Simulation summary

HgAl2Se4 (P-42m, tetragonal) was studied in revTPSS, where its formation enthalpy equals -0.67 eV per atom. TiSi3C4 (P3m1, trigonal) was studied in PBEsol on HSE06 bands with spin–orbit coupling (remark: doubtful), where its isotropic average of the electron mobility at T = 300 K equals 131.2 cm²/Vs, its electron mobility in the ab plane at 300 K equals 196.6 cm²/Vs, its electron mobility μ_e in the c direction at 300 K equals 0.509 cm²/Vs, its electron mobility μ_e in the loading direction at T = 300 K equals 196.6 cm²/Vs and its average electron mobility perpendicular to the stress at 300 K equals 98.56 cm²/Vs. Within SevenNet-l3i5 (machine-learned potential), TiW2 (Fd-3m, cubic) is found to have a mean atomic volume of 17.4 A^3/atom. Within r2SCAN, rock-salt TiN (Fm-3m) (-1% biaxial strain in the (111) plane) is found to have a density of states within about 0.2 eV of the Fermi energy of 0.400 states/eV per atom, a mean carrier speed at the Fermi energy of 7.337 10⁵ m/s, a strain energy per atom of 3.487 meV/atom and an average in-plane normal stress (+ tensile, − compressive) of -6.137 GPa. Ca2In2S5 (P-3m1) (+1.6% biaxial strain in the (0001) plane) was studied in HSE06+D3, where its lattice strain perpendicular to the (0001) planes equals -1.291 %. Ba3Y (Cmmm) was studied in MS1, where its theoretical electronic band gap equals 0.00 eV. Within LAK, Na2TeCl4I2 (I4/m, tetragonal) (remark: doubtful) is found to have a harmonic average of the effective mass of holes over crystal directions of 0.195 m_0. Within r2SCAN, SrCa4O5 (C2/m, monoclinic) (remark: doubtful) is found to have a m_e* of 0.56 m_0. Within HSE06, alpha-B (+0.75% uniaxial strain along [11-20]) is found to have a theoretical minimum direct band gap of 2.603 eV. Experimentally, B (amorphous) has a smallest direct gap of 2.08 eV (298 K, onset of direct absorption, tentative assignment, 0.37 um film, optical absorption). ScGaN2 (R3m) was studied in LAK (remark: doubtful: it includes the strain energy of another functional's geometry), where its formation enthalpy equals -1.18 eV per atom. anti-CdI2-type Ti2O (P-3m1) (+2% uniaxial strain along [1-100]) was studied in HISS, where its lowest zone-center optical phonon frequency (negative if imaginary) equals 193.3 1/cm. Within r²SCAN+D3(BJ)-ATM, CsVOBr2Cl2 (C2, monoclinic) (remark: doubtful) is found to have a m_e* of 4.76 m_0. SiSn (P63mc) (+2% biaxial strain in the (0001) plane) was studied in r2SCAN, where its strain energy per atom equals 9.871 meV/atom and its average in-plane normal stress (+ tensile, − compressive) equals 2.803 GPa. Within mBEEF, RbMgAgTe2 (I-4m2, tetragonal) (-0.5% uniaxial strain along [001]) is found to have a mean atomic volume of 32.6 A^3/atom. YLu3C2F4 (Cm, monoclinic) was studied in r2SCAN (remark: doubtful: two programs disagree under PBEsol), where its mean atomic volume equals 15.5 A^3/atom. Within r2SCAN, CuTl3P2Te2 (P-4m2, tetragonal) is found to have a lowest zone-center optical phonon frequency (negative if imaginary) of 31.86 1/cm. TiCo2Al2 (I4/mmm, tetragonal) was studied in PBEsol, where its density of states within about 0.2 eV of the Fermi energy equals 0.829 states/eV per atom, its spin polarization near the Fermi level equals -17.26 %, its G_VRH equals 77.02 GPa, its polycrystalline Young's modulus (Hill) equals 197.8 GPa, its c11 equals 240.4 GPa and its c12 equals 81.60 GPa. Within vdW-DF3-opt2, BaIn2 (P63/mmc, hexagonal) (remark: doubtful) is found to have a density of states within about 0.4 eV of the Fermi energy of 0.209 states/eV per atom. Cs2KRbAu2P2 (Pm) was studied in HISS+SOC (remark: without LO-TO splitting), where its ω_max(Γ) equals 312 1/cm. Within SCAN+rVV10, LiBeZrAu (F-43m) is found to have a m_e* of 1.03 m_0. Within DD-r²SCANH, GaAlSb2S6 (R3m) is found to have a theoretical electronic band gap of 1.08 eV. Tl2ZrF6 (P-3m1, trigonal) was studied in SevenNet-l3i5 (machine-learned potential), where its mean atomic volume equals 19.3 A^3/atom. Ti2VC2Si (P-6m2, hexagonal) was studied in r2SCAN, where its phonon-limited in-plane resistivity ρ_ab at 300 K equals 38.05 micro-ohm cm, its e-ph resistivity at 300 K (I ∥ c) equals 48.73 micro-ohm cm, its λ_ep equals 0.441 and its electron mean free path (EMFP) at 300 K equals 4.641 nm. CdAl2SeTe3 (P1, triclinic) was studied in MACE-MPA-0 (machine-learned potential) (remark: without LO-TO splitting), where its ω_max(Γ) equals 324 1/cm.